When a substitutional aluminum atom (Al_C) in diamond (carbon) (global-minimum configuration found for each charge state) is calculated with r2SCAN meta-GGA, the minimum principal component of the elastic dipole tensor, charge state +1, Fermi level at the valence band maximum (positive for expansion) is 26.5 eV, the intermediate principal component of the defect elastic dipole in charge state +1, Fermi energy at the valence-band maximum, positive for a defect that expands the host is 26.5 eV and the highest elastic dipole principal value for the defect with charge +1, Fermi level at the top of the valence band (expansion positive) is 34.0 eV.

We ran ωB97M-V//ωB97X-D3(BJ) on the gas-phase dissociation NCl2Br⁻ (much stretched) → NCl2⁻ (as loosely held pieces) + Br (remark: not checked against measurements) and found that its dissociation energy (T = 0 K) is 1.36 eV.

We ran rev-vdW-DF2//r2SCAN+rVV10 on the etch step SF6(g) → 2 F (each on 2 Hf) + SF4 (on 1 O) (SF6 breaking its S-F bond) on clean m-HfO2(001) (periodic surface cell, 1.06 nm² in area) (remark: not checked against measurements; the surface is metastable, as it has a lower form) and found that its Ea from the adsorbed state is 0.85 eV, its ETS − E_separated reactants is 0.61 eV, its reverse activation energy is 3.81 eV and its overall barrier height, max(Ej − Ei) for state j after state i is 0.85 eV.

We ran transition-state theory on rev-vdW-DF2//r2SCAN+rVV10 on the reaction Ru(tmm)(CO)3 → Ru(tmm)(CO)2* + CO* (Ru(tmm)(CO)3 = tricarbonyl(trimethylenemethane)ruthenium) at a full inhibitor layer of bis(dimethylamino)dimethylsilane (bound by SiMe2(NMe2)2 → SiC6H17N2* + ½ H2; 2.0 per nm²) on clean Mo(110) (supercell area 1.54 nm², p_gas = 10 Pa) (remark: not checked against measurements; from a constrained structure, not a true saddle; the inhibitors move aside, over an unknown barrier; the rate leaves out the wait in a deeper state, so may be far too fast; the top may be a constrained point on the way into the layer; with estimated vibrations) and found that its log10 of the surface reaction rate constant relative to the adsorbed state, k in s⁻¹, T = 250 °C is 10.6.